Computed values

When LiAs3O4Cl2 (P1) is calculated with r2SCAN+rVV10, the magnetic moment is 0.00 μB/atom.
We ran r²SCAN on Ba2HfO4 (I4/mmm) and found that its magnetic moment is 0.00 μB/atom.
When AlGeP (Imm2) is calculated with HSE, the magnetic moment is 0.00 μB/atom.
When Na2PdCl6 (P-31m) is calculated with r2SCAN+rVV10, the magnetic moment is 0.00 μB/atom.
We ran r2SCAN+rVV10 on NiBi6Cl (C2/m) and found that its magnetic moment is 0.00 μB/atom.
When SrGaAsO (R3m) is calculated with r²SCAN, the magnetic moment is 0.00 μB/atom.
We ran r2SCAN+rVV10 on 4H-SnS2 and found that its magnetic moment is 0.00 μB/atom.
We ran r²SCAN on RaGaBO4 (I-4) and found that its magnetic moment is 0.00 μB/atom.
We ran r²SCAN on ScTiN (P3m1) and found that its magnetic moment is 0.11 μB/atom.
When Cs2OsO4 (I-42d) is calculated with r²SCAN, the magnetic moment is 0.00 μB/atom.
We ran r²SCAN on Li18Cu12P13 (R3) and found that its magnetic moment is 0.00 μB/atom.
We ran r²SCAN on zinc blende MgSe and found that its magnetic moment is 0.00 μB/atom.
We ran r²SCAN on Ca3Au3BiAs2 (P-62m) and found that its magnetic moment is 0.00 μB/atom.
We ran r2SCAN+rVV10 on NiAsP (Cc) and found that its magnetic moment is 0.00 μB/atom.
When Ba4OBr6 (P63mc) is calculated with r2SCAN+rVV10, the magnetic moment is 0.00 μB/atom.
When TaNbO4Br2 (Pm) is calculated with HSE06+D3, the magnetic moment is 0.00 μB/atom.